Crystal & System & Method & Remark & Result \\
\hline
F segregated to the Σ11 (113)[1-10] symmetric tilt GB in face-centred cubic Al & areal solute density 1.08 atoms/nm² & RPBE & the same calculation in r2SCAN missed its lab check & solute segregation energy from its most stable site in bulk Al to the most favourable segregation site (negative for exothermic segregation) -0.45 eV \\
Mg diffusion along the Al(111)/Ti-terminated TiN(111) coincidence interface & domain-matched at 13:12 surface unit cells, 16.1° twist, TiN carrying strains of -1.7% and -1.7% & DFT-r2SCAN & this method missed its lab check; an idealized interface & ΔE for moving the solute from its most stable bulk Al site to the segregation site (negative = downhill) -0.15 eV \\